First-principles data

formula & space group & system & functional & remark & principal ⁶⁹Ga hyperfine value (smallest in size) [MHz] & principal ⁶⁹Ga hyperfine value (middle in size) [MHz] & principal ⁶⁹Ga hyperfine value (largest in size) [MHz] \\
\hline
wurtzite GaN & - & hydrogen–iron complex (Hᵢ–Fe(Ga)), charge +1, spin 5/2, about C3v symmetry, nucleus: Ga with 4 N at 1.90 to 2.01 Å and 1 Fe at 2.65 Å, 2.65 Å from the atom with the most spin, mean of 3 alike & HSE06 & the isotropic part lacks core polarization & -0.11 & 0.90 & 2.72 \\
ZnGaInO₄ & P2/m, monoclinic & zinc–aluminum complex (Zn(Ga)–Al(Ga)), Ga and Zn ordered in rows, charge 0, spin 1/2, about Cs symmetry, nucleus: Ga with 5 O at 1.88 to 2.19 Å, 4.06 Å from the atom with the most spin, mean of 2 alike & HSE06 & the isotropic part lacks core polarization & -3.59 & -4.18 & -4.55 \\
β-Ga2O3 & C2/m & W on Ga's site, charge +2, spin 1/2, on the Ga site with 6 O at a mean 2.00 Å, about Cs symmetry, nucleus: Ga with 4 O at 1.81 to 1.93 Å, 3.4 Å from the atom with the most spin & HSE06 & the isotropic part lacks core polarization & 4.74 & 4.84 & 6.03 \\
zincblende GaAs & - & gallium-on-arsenic antisite defect (Ga(As)), charge +1, spin 3/2, about Td symmetry, nucleus: Ga with 4 As at 2.45 to 2.47 Å, 6.21 Å from the atom with the most spin, mean of 12 alike & HSE06 & the ground state is unsure; the isotropic part lacks core polarization & 6.56 & 6.77 & 13.2 \\